{"formula": "PtCu2Al", "sg": "P4/mmm, tetragonal", "xc": "r²SCAN", "ρph(300 K) in the ab plane [μΩ·cm]": 8.413, "c-axis resistivity due to electron-phonon scattering at 300 K [μΩ·cm]": 13.31, "electron-phonon mass enhancement parameter λ": 0.371, "electron mean free path at 300 K [nm]": 10.59}
{"formula": "magnesium sulfate", "sg": "I-4, tetragonal", "case": "+1% axial strain in the [001] direction", "xc": "GGA-PBEsol", "lowest zone-centre optic mode frequency (negative when imaginary) [cm-1]": 81.09}
{"formula": "PdPbF6", "sg": "R-3m", "xc": "DFT-LDA", "reciprocal of the direction-averaged inverse hole effective mass [m_e]": 2.073}
{"formula": "Li5VO5", "sg": "C2/m", "xc": "PET-OMAD-S+D3(BJ) (machine-learned potential)", "atomic volume [Å³ per atom]": 8}